Calculated properties

trigonal Te(10-10)/rock-salt NiO(100) by r2SCAN+rVV10 with HSE06 band edges → Ev(Te) - Ev(NiO) 1.33 eV, Ec(Te) - Ec(NiO) -2.88 eV